* CH2CO* + O* → CHCO* + OH* on Ru(10-11): RPBE//rev-vdW-DF2 (remark: not checked against measurements) Δ_rE for separately adsorbed species 0.47 eV